Calculated properties

[HSE06] RbSr2BiO5 [Immm]: formation energy per atom = -1.91 eV/atom
[AM05] CaMgYZn [F-43m] (remark: doubtful: it includes the strain energy of another functional's geometry): formation energy per atom = -0.09 eV/atom
[BEEF-vdW] Ti3Fe5RuSi2Ge [Cm]: formation energy per atom = -0.62 eV/atom
[r2SCAN+SOC] CaPt3P [I4mm]: formation energy per atom = -0.91 eV/atom
[HSE06] Al4PAsSb2 [P3m1]: formation energy per atom = -0.41 eV/atom
[r²SCAN] TiNi3Zn2 [P4/mmm]: formation energy per atom = -0.30 eV/atom
[LAK] Sr2SnP2 [Cmc21] (remark: doubtful: it includes the strain energy of another functional's geometry): formation energy per atom = -0.89 eV/atom
[HSE06] PdNi5 [P-3m1] (remark: doubtful: it includes the strain energy of another functional's geometry): formation energy per atom = -0.10 eV/atom
[PBEsol] LaY3Sc4Pt8 [I4/mmm]: formation energy per atom = -1.14 eV/atom
[r2SCAN+D3(BJ)] Cu2MoCl6 [R-3], sheet, 1 layer: formation energy per atom = -0.85 eV/atom
[MS-PBEl] BeGeN2 [Pna21] (remark: doubtful: it includes the strain energy of another functional's geometry): formation energy per atom = -0.60 eV/atom
[PET-OMAD-S (machine-learned potential)] KLiTlSb [R3m]: formation energy per atom = -0.38 eV/atom
[PBEsol] VMoIr6 [P-6m2]: formation energy per atom = -0.44 eV/atom
[HSE06] Mg5Sb [Cmmm] (remark: doubtful: it includes the strain energy of another functional's geometry): formation energy per atom = -0.12 eV/atom
[SevenNet-0 (machine-learned potential)] V3Fe2 [P4/mmm]: formation energy per atom = -0.17 eV/atom
[LDA] Ru5Pt4 [I4/mmm] (remark: doubtful: it includes the strain energy of another functional's geometry): formation energy per atom = 0.00 eV/atom
[r2SCAN+SOC] As2SSe2 [R-3m], free-standing 2D crystal, layer count 1 (remark: doubtful: it includes the strain energy of another functional's geometry): formation energy per atom = -0.07 eV/atom
[PBEsol] YAuSi [P-62m]: formation energy per atom = -0.88 eV/atom
[PET-OMAD-S (machine-learned potential)] CaZnAs [C2/m]: formation energy per atom = -0.76 eV/atom
[r²SCAN] americium(III) oxychloride [P4/nmm] (remark: doubtful: it includes the strain energy of another functional's geometry): formation energy per atom = -3.02 eV/atom; vs experiment: formation enthalpy -228 kcal/mol, or -3.3 eV/atom (298 K)
[r2SCAN+SOC] Rh3BSn [P4/mbm] (remark: doubtful: it includes the strain energy of another functional's geometry): formation energy per atom = -0.45 eV/atom
[r2SCAN+SOC] In2Te [Cmcm]: formation energy per atom = -0.25 eV/atom; vs experiment: In2Te (phase not stated): formation enthalpy -0.275 eV/atom (298 K)
[SOGGA11] Cr3Rh4 [C2/m] (remark: doubtful: it includes the strain energy of another functional's geometry): formation energy per atom = -0.06 eV/atom
[SOGGA] SnWMoSeS5 [Cm] (remark: doubtful: it includes the strain energy of another functional's geometry): formation energy per atom = -0.54 eV/atom
[SCAN+rVV10] Sr2SiO4 [P21/m] (remark: doubtful: it includes the strain energy of another functional's geometry): formation energy per atom = -3.32 eV/atom; vs experiment: Sr2SiO4 (phase not stated): formation enthalpy -2304.5 kJ/mol (298 K)
[r²SCAN] InHf5N4 [C2/m]: formation energy per atom = -1.02 eV/atom
[MACE-MPA-0 (machine-learned potential)] IrPd2Te6 [P-31m]: formation energy per atom = -0.36 eV/atom
[r2SCAN+D4] SrAu2ZnGa [I-4m2]: formation energy per atom = -0.57 eV/atom
[PBEsol] Ba2Au6AgZn [C2/m]: formation energy per atom = -0.39 eV/atom
[rev-vdW-DF2] W3Se5S [Cm]: formation energy per atom = -0.62 eV/atom
[PET-OMat-S (machine-learned potential)] K2CdGeSe4 [I-4]: formation energy per atom = -0.79 eV/atom
[RPA@PBEsol] Ni5Ru3 [Amm2] (remark: doubtful: it includes the strain energy of another functional's geometry): formation energy per atom = 0.15 eV/atom